First-principles data

Formula; System; Method; Remark; ¹⁷O quadrupole coupling C_Q (eQV_zz/h) [MHz]
amorphous InGaZnO4 (cooled at 3 K/ps); O atom (bonded to 2 In and 1 Ga at 1.85 to 2.14 Å), defect-free, quenched sample 5; LAK on r2SCAN geometries; "such values missed their lab check; a learned potential made the glass; the sign means little, as η is near 1"; 4.87